First-principles data

[r2SCAN+D3(BJ)] HfZrVTe6 (space group Cm, #8), spin-polarized, FM: calculated band gap = 0.0 eV
[r2SCAN+D4] C18H4F4N4O4 (space group P-1): calculated band gap = 1.8 eV
[HSE03] FeSbO4 (space group I41md), -2.4% biaxial strain in the (001) plane: calculated band gap = 2.6 eV
[HSE06] In6N2P3Sb (space group Pm, #6), (010) biaxial strain, ε_∥ = +1%, ε_⊥ = 0: calculated band gap = 0.0 eV
[HSE06+D3] C4H6O2 (space group Fdd2, #43), under 8 GPa: calculated band gap = 6.0 eV
[GW (G0W0@HSE06)] HgBr (mercurous bromide) (space group I4/mmm, #139), in the HgCl lattice: calculated band gap = 3.4 eV
[HSE06+D3(BJ)] ZrTaSe2Te2 (space group P-3m1), at 1.5 GPa: calculated band gap = 0.0 eV
[HSE06] double perovskite Cs2CuBiCl6: calculated band gap = 2.2 eV
[MS-PBEl] CaCdCu4O6 (space group Pmm2): calculated band gap = 0.0 eV
[SG4] RuCo2Si4 (space group R-3m, #166): calculated band gap = 0.0 eV
[HSE06] Pd8TeS (space group P-4, #81), shear strain of +1.5% between the [110] and [001] directions: calculated band gap = 0.0 eV
[LDA] Ba2AuO2Br (space group R-3m, #166): calculated band gap = 2.2 eV
[evGW@r2SCAN] YBiCu2Te4 (space group P2/m): calculated band gap = 1.7 eV
[HSE06] MnP-type PdSi (space group Pnma), +2.25% uniaxial strain along [010]: calculated band gap = 0.0 eV; vs observed: unstrained PdSi (B31, Pnma): band gap 0 eV (a metal, no gap)
[PBEsol] CsRbCdNiF6 (space group F-43m, #216), spin-polarized, FM: calculated band gap = 1.1 eV
[r2SCAN] 8H-silicon carbide (space group P6_3mc, #186), under biaxial strain of -1.6% in the (11-20) plane: calculated band gap = 2.0 eV; vs observed: unstrained SiC (8H, P63mc): band gap 2.86 eV (indirect, exciton gap)
[PBEsol] Mn2Pd4SiGe (space group Amm2, #38), AFM, alternating (100) planes: calculated band gap = 0.0 eV
[HSE06+D3] C2H6Zn (space group P2_1/c, #14): calculated band gap = 5.5 eV
[PBEsol] BeHgZn2Te4 (space group R3m, #160): calculated band gap = 0.5 eV
[PBEsol] Ga3Cd2 (space group R-3m): calculated band gap = 0.0 eV
[PBEsol] V3Co (space group Pm-3n), +2% biaxial strain in the (110) plane: calculated band gap = 0.0 eV
[GW (G0W0@r2SCAN)] PS (space group P-3m1) (remark: doubtful): calculated band gap = 0.7 eV
[HSE06] CrGaSe3 (space group P2_1/m, #11), NM calculation: calculated band gap = 0.0 eV
[PBEsol] Hf2GeSiO8 (space group P-4m2, #115), under biaxial strain of +1.5% in the (001) plane: calculated band gap = 2.7 eV